| Crystal | Symmetry | Method | Remark | Average electron effective mass [m₀] |
|---|---|---|---|---|
| InGaN2 | I-42d | HSE06 with spin-orbit coupling where it matters, over all directions | - | 0.14 |
| Er2Hf2O7 | Fd-3m | HSE06 with spin-orbit coupling where it matters, over all directions | without spin-orbit coupling | 0.61 |
| bismuth scandium sulfide (BiScS3) | #161 | r²SCAN+rVV10, without spin-orbit coupling, over all directions | - | 0.99 |
| sinhalite (MgAlBO4) | - | HSE06 with spin-orbit coupling where it matters, over all directions | - | 0.47 |
| HoSc(BO3)2 | #148 | HSE06 with spin-orbit coupling where it matters, over all directions | without spin-orbit coupling | 1.70 |
| rubidium copper palladium sulfide (RbCuPdS5) | #11 | r²SCAN+rVV10 | - | 2.15 |
| magnesium zinc oxide (Mg2ZnO3) | #71 | HSE06 with spin-orbit coupling where it matters, over all directions | - | 0.33 |
| ScPS4 | #2 | r²SCAN+rVV10, without spin-orbit coupling, over all directions | - | 1.24 |
| scheelite-type LuVO4 | - | HSE06 with spin-orbit coupling where it matters, over all directions | - | 2.39 |
| tetragonal KN3 | - | r²SCAN+rVV10, without spin-orbit coupling, over all directions | - | 1.24 |
| copper magnesium indium sulfide (CuMg2InS4) | #121 | r²SCAN, without spin-orbit coupling, over all directions | - | 0.25 |
| Mg2Ge3O8 | R-3m | HSE06 with spin-orbit coupling where it matters, over all directions | - | 0.33 |
| alpha-CsSO2F | - | r²SCAN+rVV10 | - | 4.59 |
| strontium gallium oxide (Sr2Ga2O5) | #46 | r²SCAN+rVV10 | - | 0.29 |
| Sr8PtSi2O14 | C2 | HSE06 with spin-orbit coupling where it matters, over all directions | - | 3.11 |
| strontium cadmium sulfide (Sr3CdS4) | #215 | r²SCAN, without spin-orbit coupling, over all directions | - | 0.34 |
| GdBiS3 | Pnma | r²SCAN+rVV10 | - | 0.99 |
| barium oxide (BaO3) | #41 | HSE06 with spin-orbit coupling where it matters, over all directions | - | 1.20 |
| Ba2InNbO6 | Fm-3m | HSE06 with spin-orbit coupling where it matters, over all directions | - | 2.39 |
| ordered Cd0.8Zn0.2Te | #160 | r²SCAN+rVV10, without spin-orbit coupling, over all directions | - | 0.11 |
| HP-Bi2O3 | #159 | r²SCAN, without spin-orbit coupling, over all directions | - | 0.34 |
| Sr2VN3 | C2/c | r²SCAN+rVV10, without spin-orbit coupling, over all directions | - | 0.92 |
| PrHfSbO6 | #149 | HSE06 with spin-orbit coupling where it matters, over all directions | without spin-orbit coupling | 0.49 |
| barium titanium niobium oxide (Ba8Ti3Nb4O24) | #156 | HSE06 with spin-orbit coupling where it matters, over all directions | - | 1.37 |
| SrSiN2 | P21/c | r²SCAN, without spin-orbit coupling, over all directions | - | 0.46 |
| cubic SrZrO3 | - | r²SCAN+rVV10 | - | 0.54 |
| praseodymium chromium oxide (PrCrO3) | #62 | r²SCAN+rVV10 | - | 1.07 |
| pyroxene CaZnGe2O6 | - | HSE06 with spin-orbit coupling where it matters, over all directions | - | 0.37 |
| PrSbO4 | P21/c | HSE06 with spin-orbit coupling where it matters, over all directions | without spin-orbit coupling | 0.55 |
| thortveitite-type Mg2As2O7 | - | HSE06 with spin-orbit coupling where it matters, over all directions | - | 0.42 |
| alpha-SnWO4 | - | HSE06 with spin-orbit coupling where it matters, over all directions | - | 1.37 |
| barium praseodymium palladium oxide (BaPr2PdO5) | #127 | HSE06 with spin-orbit coupling where it matters, over all directions | without spin-orbit coupling | 2.47 |